compound & system & theory & remark & result \\
\hline
hydrolysis of the Ge–Si bond in the SiGe cluster model Ge(SiH$_{3}$)(OH)$_{2}$-SiH$_{3}$ by H2O in aqueous solution & direct mechanism in pure water, no adduct, 2 extra explicit H2O & r²SCAN-D4/SMD//B3LYP-D4 & this method missed its lab check; in ωB97M-V/SMD it lies below a neighboring minimum, so is no barrier from that side & free energy of the second transition state (2 hydrogen transfers) with respect to the isolated reactants at 25 °C 137.6 kJ mol⁻¹ \\
the aqueous cleavage of the Si-N bond of SiH(OH)2-NHSiH3 (a cluster model of silicon nitride) by two HF & 3 further explicit waters, etchant at 1 mol/L, its parts already together, associative path & PBE0-D3(BJ)/SMD//B3LYP-D4 & this method missed its lab check; in ωB97M-V/SMD it lies below a neighboring minimum, so is no barrier from that side & ΔG of TS2 vs. separated reactants (Si–N cleavage, 25 °C) -8.9 kJ mol⁻¹ \\